DFT results

Within r²SCAN, an Y$_3$Ir$_2$PdSn$_3$(10-10) slab (space group P-62m) (top layer a half layer of YPdSn, then Sn) is found to have an isotropic part of the surface stress tensor (positive for tension) of 1.3 N/m.
P$_{\mathrm{Si}}$ in beta-WSi$_2$ (in the growth that favours it most) was studied in r²SCAN with HSE06 band edges, where its formation energy with the Fermi level at midgap equals 1.46 eV.
As measured, Y2O3 (Ia-3) has an electron affinity of 1.84 eV. Within HSE, a monoclinic Y$_2$O$_3$(20-1) slab (top layer O, then O and 2 Y, from the bulk band edges) is found to have a CBM depth below vacuum of 1.62 eV.
Within r²SCAN, a self-localized electron in Sr$_2$YAg$_5$S$_6$ (space group C2/m) (remark: no self-trapped carrier was found) is found to have a self-trapping energy E$_{ST}$ of 0.00 eV.
The (H$_{\mathrm{i}}$ + Ga$_{\mathrm{Zn}}$) complex in InGaZnO$_4$ (space group P2/m) (an ordered alloy) was studied in HSE (remark: at or just beyond a band edge in HSE06), where its (0/+2) charge transition level above the VBM equals 3.15 eV and its (0/+2) charge transition level below the CBM equals -0.17 eV.
Se vacancy in Cu2Al2Se3S (space group C2) (site 2a at 0 0.73 0) was studied in DD-RSH-CAM, where its (0/+2) charge transition level above the VBM equals 1.03 eV, its (0/+2) charge transition level below the CBM equals 2.18 eV, its (-1/0) charge transition level above the VBM equals 2.06 eV, its (-1/0) charge transition level below the CBM equals 1.14 eV, its (-2/-1) charge transition level above the VBM equals 2.72 eV and its (-2/-1) charge transition level below the CBM equals 0.49 eV.
a C$_{11}$H$_{11}$NO$_5$Zn(10-2) slab (space group P-1) (top layer H (out of COH$_2$), then CH$_2$ (out of C$_5$H$_3$), a half layer of H, O (out of O$_2$H), a half layer of H, OH (out of O$_2$H), a half layer of H, N, C$_4$H (out of C$_5$H$_3$), C, ZnCH, O, 3 C, COH (out of COH$_2$) and H, from the bulk band edges) was studied in r²SCAN+rVV10, where its valence band maximum below the vacuum level equals 5.97 eV.
Cr$_{\mathrm{Cd}}$ in ordered CdSe$_{0.5}$S$_{0.5}$ (space group P3m1) (site 1b at 1/3 2/3 0.48, in the growth that favours it most) was studied in r²SCAN+rVV10 with HSE06 band edges, where its formation energy with the Fermi level at midgap equals 1.07 eV.
C migration by the vacancy mechanism in AlN (wurtzite, on N's site, paired with a vacancy of N, charge +2) was studied in HSE (remark: r2SCAN's value in the smaller cell, where this and the later corrections are taken, differs from the larger cell's by 0.22 eV; this method missed its lab check), where its migration energy within the (0 0 1) plane equals 3.39 eV.
an ordered GaSb$_{0.25}$As$_{0.75}$(100) slab (space group P-43m) (top layer a half layer of As, then 2 Ga) was studied in r²SCAN+rVV10, where its isotropic part of the surface stress tensor (positive for tension) equals 1.0 N/m.
MgSnP$_2$ (space group I-42d) was studied in r²SCAN, where its Sn–P nearest-neighbor distance equals 2.52 Å and its Mg–P nearest-neighbor distance equals 2.55 Å.
Within DD-RSH-CAM, Zr$_{\mathrm{Sc}}$ in Sc$_3$GaO$_6$ (space group R-3) (remark: further charges may be stable) is found to have a (0/+1) charge transition level above the VBM of 6.65 eV and a (0/+1) charge transition level below the CBM of 1.17 eV.
Within r²SCAN+rVV10, the random-alloy phase of Cd$_{0.75}$Cr$_{0.25}$Se (space group P6$_3$mc) is found to have a mean Cd–Se NN distance of 2.64 Å and a mean Cr–Se NN distance of 2.51 Å.
Within HSE, a Sr$_2$Ga$_2$O$_5$(010) slab (space group Pbca) (top layer Sr, then a half layer of Sr and O, from the bulk band edges) is found to have a CBM depth below vacuum of -0.76 eV.
Within r²SCAN with HSE06 band edges, interstitial N in C (space group Fd-3m) (in the growth that favours it most) is found to have a formation energy with the Fermi level at midgap of 10.83 eV.
La on Al's site in La3BeAlS7 (space group P63) was studied in r²SCAN with HSE06 band edges, where its (-2/0) charge transition level above the VBM equals 2.65 eV and its (-2/0) charge transition level below the CBM equals 0.35 eV.
Within HSE, Al on Ge's site in GeO (space group Pca21) is found to have a (0/+1) charge transition level above the VBM of 0.92 eV, a (0/+1) charge transition level below the CBM of 1.79 eV, a (-1/0) charge transition level above the VBM of 1.45 eV and a (-1/0) charge transition level below the CBM of 1.26 eV.
Within HSE, Ti vacancy in TiSn7O16 (space group Immm) is found to have a (-4/-3) charge transition level above the VBM of 2.03 eV and a (-4/-3) charge transition level below the CBM of 1.36 eV.
Within r²SCAN, B and C on each other's sites in B6C (space group R-3m) (charge: 0) is found to have an antisite pair formation energy (nearby sites) of 0.59 eV.
Within r²SCAN with HSE06 band edges, La on In's site in LaInS3 (space group Pnma) (in the growth that favours it most) is found to have a defect formation energy at the valence band maximum (q = +2) of 0.73 eV, a defect formation energy at the valence band maximum (q = +1) of 0.76 eV and a defect formation energy at the valence band maximum (q = 0) of 1.01 eV.
Within r²SCAN with HSE06 band edges, Va$_{\mathrm{Ga}}$ in wurtzite GaN is found to have a full width at half maximum of the emission band at 300 K for electron capture at charge 0 of 0.37 eV.
Within r²SCAN, CaCr(PO$_4$)$_2$ (space group C2/m) is found to have a P–O nearest-neighbor distance of 1.50 Å, a Cr–O nearest-neighbor distance of 1.83 Å and a Ca–O nearest-neighbor distance of 2.37 Å.
a EuRhGe$_3$(100) slab (space group I4mm) (top layer EuRhGe$_3$, then EuRhGe$_3$) was studied in r²SCAN, where its vacuum work function equals 4.02 eV.
a beta′-CuZn(100) slab (top layer Cu, then Zn and, on the other side, top layer Zn, then Cu) was studied in r²SCAN, where its surface energy averaged over both terminations equals 1.60 J m-2 and its directionally averaged mean tensile surface stress f equals 1.8 N/m.